[r²SCAN+U] LuO4W in I41/a, No. 88: electron DOS effective mass = 7.2 m0, Nc at 300 K = 4.9e+20 cm^-3, spacing of the two lowest conduction bands in the spin channel of the CBM = 0.00 eV, mh = 3.1 m0, density-of-states mass md* for holes = 3.9 m0, 300 K effective density of valence-band states NV = 1.9e+20 cm^-3